DFT results

RPBE+SOC predicts that Pb3S2Se (space group P-3m1) (remark: doubtful: it includes the strain energy of another functional's geometry) has a formation energy of -0.4 eV/atom.

LDA predicts that InGaP2 (space group P3m1) has a formation energy of -0.3 eV/atom.

PBE+D3(BJ) gives SnSi4C5 (space group I-4) (remark: doubtful: it includes the strain energy of another functional's geometry) a formation energy of -0.1 eV/atom.

vdW-DF-cx predicts that W4GeSi7 (space group Amm2) (remark: doubtful: it includes the strain energy of another functional's geometry) has a formation energy of -0.3 eV/atom.

LAK predicts that Si8C5Ge3 (space group Cm) (remark: doubtful: it includes the strain energy of another functional's geometry) has a formation energy of 0.3 eV/atom.

PBEsol predicts that Sn3Ge5 (space group Pm) has a formation energy of 0.1 eV/atom.

r²SCAN predicts that InMgLi2 (space group Fm-3m) has a formation energy of -0.3 eV/atom.

PBE predicts that SnSiSe4 (space group Cmmm) has a formation energy of -0.1 eV/atom.

LDA gives HfZrO4 (space group P-4m2) a formation energy of -3.9 eV/atom.

PBEsol predicts that Mg6S5Te (space group P3m1) has a formation energy of -1.3 eV/atom.

SevenNet-l3i5+D3(BJ) (machine-learned potential) predicts that H2O (space group P4_2nm) has a formation energy of -1.0 eV/atom. In the lab, H2O (ice, P63/mmc) shows a formation enthalpy of -70.4 kcal/mol (273 K, at 0 C, from gaseous H2 and O2).

PBEsol gives Sn2K2CS (space group P3m1) (remark: doubtful: it includes the strain energy of another functional's geometry) a formation energy of 0.0 eV/atom.

PBEsol gives Nb2O5 (space group I4/mmm) (remark: doubtful: it includes the strain energy of another functional's geometry) a formation energy of -2.6 eV/atom. When Nb2O5 (phase not stated) is measured, the formation enthalpy is -455.2 kcal/mol (298 K, combustion calorimetry).

PBE+D3(BJ) predicts that Al2SeS (space group R3m) (R3m-ordered, unlike-pair fraction 17%) has a formation energy of -0.8 eV/atom.

RPBE predicts that Fe3Co2Pt7 (space group P-4m2) (remark: doubtful: it includes the strain energy of another functional's geometry) has a formation energy of -0.2 eV/atom.

PBEsol predicts that WInO3 (space group Pm-3m) (R-3c symmetry prior to optimization) has a formation energy of -1.6 eV/atom.

PBEsol gives NiHfSi (space group F-43m) a formation energy of -0.9 eV/atom.

MACE-MPA-0+D3(BJ) (machine-learned potential) gives a sheet of CdCl2 a formation energy of -1.2 eV/atom.

PBEsol predicts that NbTaLiKO6 (space group R3) (remark: doubtful: it includes the strain energy of another functional's geometry) has a formation energy of -2.7 eV/atom.

PBE predicts that WTiCV (space group R3m) has a formation energy of -0.2 eV/atom.

MACE-MPA-0 (machine-learned potential) predicts that HfSiGeO6 (space group P2) has a formation energy of -2.7 eV/atom.

PBEsol gives Zn3Mg5O8 (space group R3m) a formation energy of -2.2 eV/atom.

PBEsol gives MoCoNi2 (space group Pmmm) (remark: not the ground state) a formation energy of 0.1 eV/atom.

PET-OMat-S (machine-learned potential) gives Hg6STe5 (space group Cm) a formation energy of -0.1 eV/atom.